Computed values

HCOOH(ads) → COOH(ads) + H(ads) on MeCp-covered Rh(211) (1.7 MeCp/nm²), periodic surface cell of 1.78 square nanometres; r2SCAN+rVV10//rev-vdW-DF2 (remark: not checked against measurements; the layer has a lower arrangement that the search missed; the slab's lower magnetic state isn't used); ΔE of reaction with adsorbates at infinite separation -0.85 eV
CH3OH(ad) → CH2OH(ad) + H(ad) on EtCp/Ir(211) (EtCp precoverage 1.6 × 10¹⁴ cm⁻²), periodic surface cell of 1.82 square nanometres; optB88-vdW//rev-vdW-DF2 (remark: not checked against measurements); ΔE of reaction with adsorbates at infinite separation -0.63 eV